First-principles data

* Ba5CrN5 (C2/m), at 300 K: r2SCAN+rVV10 median phonon group velocity (heat-carrying modes, κ_max direction) 1.9 km/s, median relaxation time of heat-carrying phonons along the highest-κ direction 26 ps
* Na8UO6 (R-3, No. 148), at 300 kelvin: r2SCAN+rVV10 median phonon group velocity (heat-carrying modes, κ_max direction) 2.3 km/s, median relaxation time of heat-carrying phonons along the highest-κ direction 13 ps
* WMoTe2S2 (P-6m2, No. 187), at 300 kelvin: r2SCAN+rVV10 median phonon group velocity (heat-carrying modes, κ_max direction) 2.1 km/s, median relaxation time of heat-carrying phonons along the highest-κ direction 50 ps
* CaCuO2 (Cmcm, No. 63), at 300 kelvin: r2SCAN median group velocity vg of the heat carriers in the most thermally resistive direction 2.3 km/s, median phonon scattering time for heat-carrying modes in the direction of poorest heat conduction 3.6 ps
* GaRhS3 (Pnma, No. 62), at 300 kelvin: r2SCAN median phonon group velocity (heat-carrying modes, κ_max direction) 2.2 km/s, median relaxation time of heat-carrying phonons along the highest-κ direction 32 ps
* HoAsS (Pnma, No. 62), at 600 kelvin: r2SCAN median group velocity vg of the heat carriers in the most thermally resistive direction 2.0 km/s, median phonon scattering time for heat-carrying modes in the direction of poorest heat conduction 9.9 ps
* SrB2S4 (P21/c, No. 14), at 300 kelvin: r2SCAN median phonon group velocity (heat-carrying modes, κ_max direction) 1.9 km/s, median relaxation time of heat-carrying phonons along the highest-κ direction 7.6 ps
* MoCl3 (P-31c, No. 163), at 300 kelvin: r2SCAN+U+rVV10 median group velocity vg of the heat carriers in the most thermally resistive direction 1.2 km/s, median phonon scattering time for heat-carrying modes in the direction of poorest heat conduction 13 ps
* Co4MnS8 (C2/m, No. 12), at 300 kelvin: r2SCAN median phonon group velocity (heat-carrying modes, κ_max direction) 2.7 km/s, median relaxation time of heat-carrying phonons along the highest-κ direction 11 ps
* CaY2S4 (Pnma), at 300 K: r2SCAN median group velocity vg of the heat carriers in the most thermally resistive direction 2.1 km/s, median phonon scattering time for heat-carrying modes in the direction of poorest heat conduction 15 ps
* LaMg2NbN4 (Pmn21, No. 31), at 300 kelvin: r2SCAN median phonon group velocity (heat-carrying modes, κ_max direction) 2.9 km/s, median relaxation time of heat-carrying phonons along the highest-κ direction 31 ps
* carlfriesite (CaTe3O8), at 600 kelvin: r2SCAN median phonon group velocity (heat-carrying modes, κ_max direction) 2.2 km/s, median relaxation time of heat-carrying phonons along the highest-κ direction 4.6 ps
* Hf2ZrN4 (Cmcm, No. 63), at 600 kelvin: r2SCAN median group velocity vg of the heat carriers in the most thermally resistive direction 1.9 km/s, median phonon scattering time for heat-carrying modes in the direction of poorest heat conduction 3.6 ps
* SrCo2O4 (P21/m, No. 11), at 600 kelvin: r2SCAN+U median phonon group velocity (heat-carrying modes, κ_max direction) 3.2 km/s, median relaxation time of heat-carrying phonons along the highest-κ direction 3.4 ps
* α-ZnP2O6, at 300 kelvin: r2SCAN median phonon group velocity (heat-carrying modes, κ_max direction) 3.0 km/s, median relaxation time of heat-carrying phonons along the highest-κ direction 1.6 ps
* MnGaAlO4 (Cmcm, No. 63), at 600 kelvin: r2SCAN+U median phonon group velocity (heat-carrying modes, κ_max direction) 3.5 km/s, median relaxation time of heat-carrying phonons along the highest-κ direction 3.3 ps
* AgIn4AlSe8 (P-42m), at 600 K: r2SCAN+rVV10 median phonon group velocity (heat-carrying modes, κ_max direction) 1.0 km/s, median relaxation time of heat-carrying phonons along the highest-κ direction 4.6 ps
* Ga2Te5 (Cmc21, No. 36), at 600 kelvin: r2SCAN+rVV10 median group velocity vg of the heat carriers in the most thermally resistive direction 0.93 km/s, median phonon scattering time for heat-carrying modes in the direction of poorest heat conduction 22 ps
* SrRuIrO6 (P312), at 300 K: r2SCAN median group velocity vg of the heat carriers in the most thermally resistive direction 1.6 km/s, median phonon scattering time for heat-carrying modes in the direction of poorest heat conduction 16 ps
* BaAl2S4 (P4/nbm, No. 125), at 600 kelvin: r2SCAN+rVV10 median group velocity vg of the heat carriers in the most thermally resistive direction 1.7 km/s, median phonon scattering time for heat-carrying modes in the direction of poorest heat conduction 7.4 ps
* VMo3Se8 (P-6m2, No. 187), at 300 kelvin: r2SCAN+rVV10 median phonon group velocity (heat-carrying modes, κ_max direction) 2.5 km/s, median relaxation time of heat-carrying phonons along the highest-κ direction 26 ps
* Sn3S4 (C2/m, No. 12), at 300 kelvin: r2SCAN+rVV10 median phonon group velocity (heat-carrying modes, κ_max direction) 1.8 km/s, median relaxation time of heat-carrying phonons along the highest-κ direction 3.0 ps
* orthorhombic Ga2Se3, at 600 kelvin: r2SCAN+rVV10 median phonon group velocity (heat-carrying modes, κ_max direction) 1.6 km/s, median relaxation time of heat-carrying phonons along the highest-κ direction 8.0 ps
* orthorhombic SiP, at 300 kelvin: r2SCAN+rVV10 median group velocity vg of the heat carriers in the most thermally resistive direction 1.7 km/s, median phonon scattering time for heat-carrying modes in the direction of poorest heat conduction 100 ps